First-principles data

the reaction MoBr4* + Si* → MoBr3* + SiBr* on Mo(110) | rev-vdW-DF2 (remark: this method missed its lab check; the barrier may be far too high, as the path may not begin at the reactant's lowest pose; only an estimate, as no saddle converged; a reactant or product has no intact minimum) | activation barrier from the separately adsorbed reactants 1.58 eV
*CH$_3$C(C)CHC(C)CH + *O → *CH$_3$C(C)CHC(C)C + *OH on Ru(0001) | optB88-vdW//rev-vdW-DF2 (remark: the same calculation in rev-vdW-DF2 missed its lab check) | activation barrier from the separately adsorbed reactants 1.82 eV